{"formula": "α-cristobalite SiO2(101) at a surface fluorine density of 4.9 nm⁻²", "case": "top Si atom (originally bonded to 3 O and 1 F) carrying 1 NMe2 (the surface has 1 F fewer), A = 1.63 nm² per surface cell", "xc": "r2SCAN+rVV10", "Bader charge of the Si atom [e]": 3.32, "total Bader charge of the ligands [e]": -0.76, "outward displacement of the Si atom [Å]": 0.10, "length of the Si atom's shortest bond to the surface [Å]": 1.63, "number of the Si atom's remaining bonds to the surface": 3}